Na7Sb6S13 (P-1) / r2SCAN+rVV10 / mass density 3.70 g/cm³ / decomposition energy ΔEd (compound minus competing phases) 27 meV/atom / cohesive energy (E_coh) 3.29 eV atom⁻¹ / D(EF) 0.18 per eV per atom
Re2NiP (I-4) / r²SCAN / mass density 15.06 g/cm³ / decomposition energy ΔEd (compound minus competing phases) 170 meV/atom / cohesive energy (E_coh) 5.93 eV atom⁻¹ / D(EF) 0.70 per eV per atom
NbFe (Pm-3m), no spin / r²SCAN / calculated bandgap energy 0.0 eV
Tl4Au5Te4 (C2/m) / r2SCAN+rVV10 / formation enthalpy -0.2 eV atom⁻¹
TiNiAs (Pnma) / r²SCAN / shear modulus 72 GPa / Young's modulus (Y) 190 GPa
AlWF6 (P-1) / r2SCAN+U / formation enthalpy -3.1 eV atom⁻¹
TlCuFe2O4 (R-3) / r2SCAN+rVV10 / mass density 5.71 g/cm³ / decomposition energy ΔEd (compound minus competing phases) 141 meV/atom / cohesive energy (E_coh) 4.65 eV atom⁻¹
K2Al2O3F2 (C2/m) / HSE06 / calculated smallest direct band-gap energy Eg,dir 5.83 eV